NbMoSi2C4 (space group P3m1, trigonal), ordered P3m1 structure with 10% unlike-atom pairs by DFT-PBEsol → energy per atom referenced to the P3m1-ordered phase with 40% unlike pairs -101.2 meV per atom
In4NP2Sb (space group P3m1, trigonal), ordered P3m1 structure with 30% unlike-atom pairs by DFT-HSE06 (remark: doubtful: it includes the strain energy of another functional's geometry) → energy per atom referenced to the P3m1-ordered phase with 40% unlike pairs 0.782 meV per atom
ZrMoSi2C4 (space group P3m1), P3m1 order with 10% unlike pairs by DFT-HSE06 (remark: doubtful: it includes the strain energy of another functional's geometry) → energy per atom referenced to the P3m1-ordered phase with 40% unlike pairs -112.4 meV per atom
Ga4N2PAs (space group P3m1), P3m1 order with 20% unlike pairs by PET-OMat-S (machine-learned potential) → energy per atom referenced to the P3m1-ordered phase with 40% unlike pairs -19.11 meV per atom
Ta2TiSiC4 (space group P3m1, trigonal), ordered P3m1 structure with 30% unlike-atom pairs by rSCAN (remark: doubtful: it includes the strain energy of another functional's geometry) → energy per atom referenced to the P3m1-ordered phase with 40% unlike pairs -10.58 meV per atom